According to r2SCAN+rVV10, the band of the O-H stretch of weakly hydrogen-bonded OH bonded to Hf and Si (one mode per cell) at the reacting site after the step O-HfCl3* + H → O-HfCl2* + HCl (earlier: HfCl4 binds at O-H and loses Cl as HCl) on hydroxylated (101) face of α-cristobalite SiO2 with 4.9 OH nm⁻² present as single silanols (1.6 nm² cell) (remark: such values missed their lab check in r2SCAN+rVV10; the product may have lower forms; rough for a hydrogen-bonded group) has a 0→1 transition wavenumber (Morse oscillator estimate) of 3388 cm-1.